formula  symmetry  functional  result
ordered Ga0.5Al0.5Sb  #160  r²SCAN+rVV10  percent change of axes for 1 percent of volume (a) 0.34; percent change of axes for 1 percent of volume (c) 0.33
Y3AgO6  P-1  DFT (r2SCAN)  percent change of axes for 1 percent of volume (a) 0.32; percent change of axes for 1 percent of volume (b) 0.23; percent change of axes for 1 percent of volume (c) 0.40
α'-Sr2SiO4  #62  DFT (r2SCAN)  percent change of axes for 1 percent of volume (a) 0.24; percent change of axes for 1 percent of volume (b) 0.37; percent change of axes for 1 percent of volume (c) 0.39
VF4  #14  r²SCAN+U+rVV10  percent change of axes for 1 percent of volume (a) 0.53; percent change of axes for 1 percent of volume (b) 0.37; percent change of axes for 1 percent of volume (c) 0.08
BiTe  P-3m1  r²SCAN+rVV10  percent change of axes for 1 percent of volume (a) 0.17; percent change of axes for 1 percent of volume (c) 0.66
GeSb2Te4  #160  r²SCAN+rVV10  percent change of axes for 1 percent of volume (a) 0.17; percent change of axes for 1 percent of volume (c) 0.67
LaNiIn  #189  DFT (r2SCAN)  percent change of axes for 1 percent of volume (a) 0.38; percent change of axes for 1 percent of volume (c) 0.23
Hg4TeSeS2  I-42m  r²SCAN+rVV10  percent change of axes for 1 percent of volume (a) 0.33; percent change of axes for 1 percent of volume (c) 0.34
TaNiB2  #62  DFT (r2SCAN)  percent change of axes for 1 percent of volume (a) 0.36; percent change of axes for 1 percent of volume (b) 0.31; percent change of axes for 1 percent of volume (c) 0.33
Cu2O(SeO3)-II  -  DFT (r2SCAN)  percent change of axes for 1 percent of volume (a) 0.16; percent change of axes for 1 percent of volume (b) 0.33; percent change of axes for 1 percent of volume (c) 0.43
Sc2Al  P63/mmc  DFT (r2SCAN)  percent change of axes for 1 percent of volume (a) 0.31; percent change of axes for 1 percent of volume (c) 0.38
Gd2SCl4  #15  DFT (r2SCAN)  percent change of axes for 1 percent of volume (a) 0.52; percent change of axes for 1 percent of volume (b) 0.33; percent change of axes for 1 percent of volume (c) 0.15
Cs4K2CuSi2O8  #136  DFT (r2SCAN)  percent change of axes for 1 percent of volume (a) 0.35; percent change of axes for 1 percent of volume (c) 0.29
Ba2Ca(BO3)2  #12  DFT (r2SCAN)  percent change of axes for 1 percent of volume (a) 0.19; percent change of axes for 1 percent of volume (b) 0.16; percent change of axes for 1 percent of volume (c) 0.59
Li(O2)4  #10  r²SCAN+rVV10  percent change of axes for 1 percent of volume (a) 0.33; percent change of axes for 1 percent of volume (b) 0.43; percent change of axes for 1 percent of volume (c) 0.30
BiSe2  C2/m  r²SCAN+rVV10  percent change of axes for 1 percent of volume (a) 0.09; percent change of axes for 1 percent of volume (b) 0.22; percent change of axes for 1 percent of volume (c) 0.53
WC-type MoN  P-6m2  DFT (r2SCAN)  percent change of axes for 1 percent of volume (a) 0.38; percent change of axes for 1 percent of volume (c) 0.24
BiAsSe3  #160  r²SCAN+rVV10  percent change of axes for 1 percent of volume (a) 0.14; percent change of axes for 1 percent of volume (c) 0.71
Ag2MgSnSe4  #82  r²SCAN+rVV10  percent change of axes for 1 percent of volume (a) 0.31; percent change of axes for 1 percent of volume (c) 0.39
CaMn4Al8  I4/mmm  DFT (r2SCAN)  percent change of axes for 1 percent of volume (a) 0.30; percent change of axes for 1 percent of volume (c) 0.39
SrY2O4  #63  DFT (r2SCAN)  percent change of axes for 1 percent of volume (a) 0.32; percent change of axes for 1 percent of volume (b) 0.28; percent change of axes for 1 percent of volume (c) 0.40
ordered BaHf0.125Ti0.875O3  #107  DFT (r2SCAN)  percent change of axes for 1 percent of volume (a) 0.15; percent change of axes for 1 percent of volume (c) 0.70
K2NiF4-type Ca2GeO4  #139  DFT (r2SCAN)  percent change of axes for 1 percent of volume (a) 0.38; percent change of axes for 1 percent of volume (c) 0.25
TlAlMo2O8  P-3m1  DFT (r2SCAN)  percent change of axes for 1 percent of volume (a) 0.09; percent change of axes for 1 percent of volume (c) 0.82